Calculated properties

Within r²SCAN, PtGeS (P2<sub>1</sub>3) is found to have a minimum Ge–S interatomic distance of 2.33 Å and a minimum Pt–Ge interatomic distance of 2.46 Å.